DFT results

Within HSE06 on r²SCAN geometries, a Ga atom (bonded to 4 O; to 5 O without the defect; 2.51 Å from the defect) at interstitial H (charge -1; as a hydroxyl; nearest metals Zn at 2.4 Å, Ga at 2.5 Å, Ga at 2.5 Å, In at 2.7 Å and Zn at 3.2 Å) in InGaZnO4 in the amorphous state (remark: such values missed their lab check; a learned potential made the glass; metals trap two of the electrons, and in HSE06 such forms are almost never as stable as charge +1; includes a lasting rearrangement of the glass) is found to have a ⁷¹Ga quadrupolar coupling constant C_Q of 8.3 MHz.

A Si dopant on an Al site (SiAl) in sapphire (Al2O3) (defect charge +1, conc. 1E20 cm-3, w/o free-carrier scattering, directional avg.) was studied in PBEsol (partly with r²SCAN force constants) + T-matrix and Boltzmann transport (remark: the same calculation in r2SCAN missed its lab check on dopants that give free carriers; the defect's scattering is probably a little low), where its 300 K lattice thermal conductivity with phonon MFPs boundary-limited to 20 nm equals 12.2 W m-1 K-1, its 300 K lattice thermal conductivity with phonon MFPs boundary-limited to 100 nm equals 20.4 W m-1 K-1 and its 300 K lattice thermal conductivity with phonon MFPs boundary-limited to 1000 nm equals 30.0 W m-1 K-1.

Within r2SCAN, an O atom (bonded to 3 Ga; 2.87 Å from the defect) at interstitial H (charge +1; as a hydroxyl; nearest metals Ga at 2.6 Å, In at 2.6 Å, Ga at 2.7 Å, In at 2.8 Å and In at 3.0 Å) in non-crystalline In–Ga–Zn oxide with [In]:[Ga]:[Zn] = 2:3:1 (remark: not checked against measurements; a learned potential made the glass; without the cell's charged background, about 0.2 eV higher per unit of positive charge; with the core hole its sign may differ) is found to have an initial-state ΔBE(O 1s) vs. the O mean in the defect-free film of 0.74 eV and a ΔEB(O 1s, initial state) with respect to the same site in the defect-free cell of -0.11 eV.

An O atom (bonded to 1 Ga and 2 Zn at 1.85 to 1.97 Å) in gallium zinc oxide (amorphous, 1 Ga per 1 Zn) (non-defective cell, melt-quench realization 2) was studied in r2SCAN (remark: such values missed their lab check; a learned potential made the glass), where its nuclear quadrupole coupling constant C_Q of ¹⁷O equals 5.79 MHz and its asymmetry parameter of the nuclear quadrupole interaction equals 0.83.

the reaction 3 Ir(CH2CHCH2)3(g) + 5/3 Si3H8(g) → Ir3Si5(s) + 9 CH3CHCH2(g) + 13/6 H2(g) was studied in r²SCAN+rVV10//rev-vdW-DF2 (remark: this method missed its lab check, putting depositions too far uphill), where its ΔE_rxn (electronic) equals -13.43 eV, its Gibbs reaction energy at 200 °C, all gases at 1 bar each equals -17.81 eV, its Gibbs reaction energy at 300 °C, all gases at 1 bar each equals -18.80 eV and its Gibbs reaction energy at 400 °C, all gases at 1 bar each equals -19.76 eV.

the reaction Ir(EtCp)(chd)* + O* → Ir(EtCp)* + cyclo[CH(O)CHCH2CH2CHCH]* on Ir(111) (chd: 1,3-cyclohexadiene) was studied in harmonic transition-state theory on RPBE//rev-vdW-DF2 (remark: the path may rise further; only an estimate, as no saddle converged), where its common logarithm of the rate constant of the forward reaction in s⁻¹ per site, at 200 °C and unit coverages equals 0.6, its common logarithm of the rate constant of the forward reaction in s⁻¹ per site, at 300 °C and unit coverages equals 2.9, its common logarithm of the rate constant of the forward reaction in s⁻¹ per site, at 400 °C and unit coverages equals 4.6 and its log10(k_rev/s⁻¹) at 300 °C, per site at unit coverages equals -12.9.

Within HSE06 on r²SCAN geometries, an In atom (bonded to 6 O at 2.05 to 2.26 Å) in indium zinc oxide (amorphous, 1 In per 1 Zn) (non-defective cell, melt-quench realization 4) (remark: such values missed their lab check, which had only other elements; a learned potential made the glass) is found to have a ¹¹⁵In NMR quadrupolar coupling parameter C_Q of -200 MHz.

Within ωB97M-V/SMD//B3LYP-D4, the aqueous cleavage of the Si-O bond of Si(OH)2-O in the ring Si(OH)2O(Si(OH)2O) (a cluster model of strained SiO2) by F⁻ (explicit solvation by 3 further H2O, 1 mol dm⁻³ etchant, by an associative mechanism) (remark: this method missed its lab check) is found to have an E_elec(RC) rel. to isolated reactants of -74.2 kJ mol⁻¹, a TS1 electronic energy relative to the free reactants (Si-F bond forms) of -59.9 kJ mol⁻¹, an electronic energy of the intermediate (IM, adduct) relative to the separated-reactant asymptote of -127.7 kJ mol⁻¹, a relative electronic energy of TS2 (Si-O scission, separated reactants as zero) of -120.4 kJ mol⁻¹ and an electronic energy of the product complex relative to the isolated reactants of -152.8 kJ mol⁻¹.

gaseous SiCl3SiClSiCl3 was studied in ωB97M-V//ωB97X-D3(BJ) (remark: not checked against measurements), where its AIE (cation rearranges) equals 7.40 eV.

antipolar orthorhombic (Pbca) ZrO2 with Gd on 6.25% of the cation sites and F on 3.12% of the anion sites (stress-free, one quasi-random Zr30Gd2O62F2 cell) was studied in PBEsol (remark: not checked against measurements), where its minimum pseudocubic lattice parameter equals 5.044 Å, its intermediate-length cell edge in the pseudocubic setting equals 5.101 Å and its largest of the three pseudocubic cell lengths equals 5.268 Å.

SiH2Cl2* on Cu(111) was studied in detailed balance with unit sticking on optB88-vdW//rev-vdW-DF2 (remark: the same calculation in rev-vdW-DF2 missed its lab check on binding energies), where its log10 of the desorption rate constant in s⁻¹ at 200 °C equals 12.7, its log10 of the desorption rate constant in s⁻¹ at 300 °C equals 13.3 and its log10 of the desorption rate constant in s⁻¹ at 400 °C equals 13.7.

the gas-phase dissociative ionization e⁻ + ZrF3(NMe2) → ZrF3 + NMe2⁺ + 2 e⁻ was studied in PBE0-D3(BJ)//ωB97X-D3(BJ) (remark: not checked against measurements; a ground state's spin is unsure; the ion is taken intact, though it has a lower isomer), where its thermodynamic threshold energy at 0 K equals 12.44 eV.

a pair of neutral Ge and Lu atoms in vacuum (best candidate found for the electronic ground state) was studied in scalar-relativistic r²SCAN, where its ΔE from the lowest to the next-lowest electronic configuration found at R = 1.8 Å equals 0.86 eV, its ΔE from the lowest to the next-lowest electronic configuration found at R = 2 Å equals 0.10 eV, its ΔE from the lowest to the next-lowest electronic configuration found at R = 2.2 Å equals 0.36 eV and its ΔE from the lowest to the next-lowest electronic configuration found at R = 2.4 Å equals 0.02 eV.

Within binary-encounter-Bethe (BEB) theory on Hartree-Fock orbitals with an ωB97M-V threshold, gaseous Hf(SiMe3)(OMe)3 (name: trimethoxo(trimethylsilyl)hafnium) (remark: not checked against measurements; Hartree-Fock's electronic state may differ from DFT's) is found to have an electron-impact ionization rate constant (Maxwellian EEDF, Te = 2 eV) of 9.8e-16 m³/s, an electron-impact ionization rate constant (Maxwellian EEDF, Te = 3 eV) of 6.5e-15 m³/s, an electron-impact ionization rate constant (Maxwellian EEDF, Te = 5 eV) of 3.9e-14 m³/s and an electron-impact ionization rate constant (Maxwellian EEDF, Te = 10 eV) of 2e-13 m³/s.

wurtzite-structure AlN containing 12.5 at.% magnesium and 4.17 at.% molybdenum relative to total cations (zero external stress, random alloy modelled by one Al40Mg6Mo2N48 SQS) was studied in PBEsol, where its static dielectric tensor component ε11 = ε22 at constant strain (3 ∥ c) equals 9.47 and its static dielectric constant parallel to c at constant strain, ε∥^S equals 12.27.

Sb on N's site in wurtzite GaN (space group P63mc) (in its lowest form at each charge) was studied in DD-r²SCAN (remark: not checked against measurements), where its defect relaxation volume for q = 0 equals 24.0 Å³, its rate of change of formation energy with (001) in-plane biaxial tensile strain at charge 0 equals -462 meV/% and its strain derivative of the defect formation energy under uniaxial tension along [100], charge state 0 equals -156 meV/%.

Ge on C's site in Si2CN4 (space group Aea2) was studied in HSE06 (remark: the host's gap may be too narrow), where its ε(1+/0) − Ev equals 0.35 eV, its Ec − ε(1+/0) equals 5.47 eV, its ε(0/1-) − Ev equals 2.90 eV, its Ec − ε(0/1-) equals 2.92 eV, its ε(1-/2-) − Ev equals 4.05 eV and its Ec − ε(1-/2-) equals 1.76 eV.

Within r2SCAN, a Zn atom (bonded to 4 O; 2.42 Å from the defect) at an O vacancy holding two H (charge 0; as two H on metals; the missing O was bonded to 3 In; nearest metals In at 2.0 Å, In at 2.4 Å, In at 2.5 Å, In at 2.6 Å and In at 3.1 Å) in amorphous In-Ga-Zn oxide (In:Ga:Zn = 5:1:6) (remark: such values missed their lab check; a learned potential made the glass; includes a lasting rearrangement of the glass) is found to have a ⁶⁷Zn quadrupole coupling C_Q (eQV_zz/h) of 23.5 MHz and an asymmetry parameter of the nuclear quadrupole interaction of 0.27.

gaseous OsBr⁻ (quintet, anion of: osmium monobromide) was studied in r²SCAN-D4//ωB97X-D3(BJ) (remark: the triplet is spin-contaminated, so the true gap may differ much), where its electronic energy difference (triplet minus quintet) equals 0.64 eV.

Within B3LYP-D4/C-PCM with no outer waters, Ge(OH)5⁻ (aq) (trigonal bipyramid, spin singlet) is found to have a length of the O–H bond to the most positive H atom of 0.970 Å, a zero-point energy (ZPE) of 178.2 kJ mol⁻¹, a harmonic Ge–ligand symmetric stretching frequency of 607 cm^-1 and a coordination number of the Ge center of 5.

Within transition-state theory on r²SCAN+rVV10, the reaction MoOCl4 → MoOCl3* + Cl* at a full inhibitor layer of ethanol (bound by EtOH → C2H5O* + ½ H2; 5.9 per nm²), less one molecule per cell, on bare Mo(110) surface (1.54 nm² periodic slab, gas held at 10 Pa) (remark: not checked against measurements; an upper limit; the inhibitors move aside, over an unknown barrier; the reference layer relaxed to a lower form; with estimated vibrations) is found to have a log10 of the reactive uptake coefficient at 400 °C of 0.0.

the gas-phase EI fragmentation GeH2(NH2) + e⁻ → [GeH(NH2)]⁺ + H + 2e⁻ was studied in r²SCAN-D4//ωB97X-D3(BJ) (remark: not checked against measurements), where its thermodynamic threshold energy at 0 K equals 10.44 eV.

Within transition-state theory on ωB97M-V//r²SCAN+rVV10, the reaction SiH3Cl → SiH3* + Cl* (opening one of the surface's Si-Si bonds) on Si(100)-(2×1), with one Cl on each dimer atom (1.18 nm² cell, gas at 10 Pa) (remark: r2SCAN+rVV10 missed its lab check on sticking probabilities; with estimated vibrations) is found to have a log k (base 10, k in s⁻¹) for the surface reaction from the adsorbed state at 250 °C of -17.6.

the gas-phase ion-pair formation e⁻ + SiH2(vinyl) → SiH(vinyl)⁺ + H⁻ + e⁻ was studied in ωB97M-V//ωB97X-D3(BJ) (remark: not checked against measurements), where its thermodynamic threshold energy at 0 K equals 10.17 eV.

Within a collision-limit estimate on CCSD(T)//PBE0-D3(BJ), the gas-phase reaction AlMe2(OEt) → AlMe(OEt) + Me (remark: not checked against measurements) is found to have a log10(k∞,max/s⁻¹) at 200 °C of -20.0, a log10(k∞,max/s⁻¹) at 300 °C of -13.4 and a log10(k∞,max/s⁻¹) at 400 °C of -8.7.

A Si atom (in SiH; bonded to H, and to 4 W of the surface) of reacted SiH2Cl2 (split into SiH2 (on W) and 2 × Cl (on W)) on pristine W(110) (surface concentration Γ = 0.88 nm⁻²) was studied in r²SCAN ΔSCF on r²SCAN+rVV10 geometries (remark: not checked against measurements; other products may be lower), where its Si 2p3/2 core-level shift relative to Si bonded to 2 H and 2 Cl in gas-phase SiH2Cl2 after adding the work function of the adsorbate-free surface equals -4.59 eV, its initial-state ΔBE of Si 2p3/2 (reference: Si bonded to 2 H and 2 Cl in SiH2Cl2 vapor, work function of the adsorbate-free surface added) equals -0.98 eV and its final-state (screening) part of the Si 2p3/2 shift (relative to Si bonded to 2 H and 2 Cl in gaseous SiH2Cl2, after adding the adsorbate-free surface's work function) equals -3.61 eV.

An O atom (bonded to 1 In, 1 Ga and 1 Zn; 3.92 Å from the defect) at interstitial H (charge +1; as a hydroxyl; nearest metals Ga at 2.4 Å, Zn at 2.5 Å, Zn at 2.6 Å, Zn at 3.1 Å and Ga at 3.2 Å) in non-crystalline In–Ga–Zn oxide with [In]:[Ga]:[Zn] = 5:1:3 was studied in HSE06 on r²SCAN geometries (remark: such values missed their lab check; a learned potential made the glass; includes a lasting rearrangement of the glass), where its nuclear quadrupole coupling constant C_Q of ¹⁷O equals 5.07 MHz.

the reaction SiH4* → SiH3* + H* on Ni-terminated δ-Ni2Si(100) (axes b < a < c) precovered with 1.9 (EtCp) per nm² (slab area 1.57 × 10⁻¹⁴ cm² per cell) was studied in RPBE//rev-vdW-DF2 (remark: the clean surface's cell may differ in width; the top lies below the separated reactants or products), where its transition-state destabilisation relative to the clean surface, both energies referenced to the gas (positive = less stable) equals 0.60 eV.

Within ωB97M-V with measured sublimation enthalpies and rev-vdW-DF2's formation energy of the solid, the reaction 1/2 [RhCl(PF3)2]2(g) + 2 AlI3(g) → RhAl(s) + AlClI2(g) + 2 PF3(g) + 2 I2(g) (remark: this method missed its lab check) is found to have a ΔrH(298 K) of 1.50 eV.

a free-standing (-111) slab of monoclinic (P21/c) HfO2 with 5 cation layers (1 O per face in a 44 Å² surface unit cell, each replaced with 2 Cl) was studied in r²SCAN+rVV10 (remark: not checked against measurements; the k-mesh can miss a band edge), where its bulk-referenced electron affinity (average of the two surfaces) equals 3.50 eV.

the gas-phase ion-pair process e⁻ + Si(SiCl3)Cl → SiCl⁺ + SiCl3⁻ + e⁻ was studied in ωB97M-V//ωB97X-D3(BJ) (remark: not checked against measurements), where its thermodynamic threshold energy at 0 K equals 6.70 eV.

Within transition-state theory with Eckart tunneling on PW6B95-D3(BJ)//ωB97X-D3(BJ), the gas-phase proton-transfer reaction TaF5 + N2H4 → Ta(NH2NH)F4 + HF (remark: the same calculation in ωB97M-V missed its lab check on rates; the pair may be trapped as a complex) is found to have a log10 of the bimolecular rate constant in cm³/(molecule·s) at 100 °C (high-pressure limit) of -17.0, a log10 of the bimolecular rate constant in cm³/(molecule·s) at 200 °C (high-pressure limit) of -16.5, a log10 of the bimolecular rate constant in cm³/(molecule·s) at 300 °C (high-pressure limit) of -16.1 and a log10 of the bimolecular rate constant in cm³/(molecule·s) at 400 °C (high-pressure limit) of -15.7.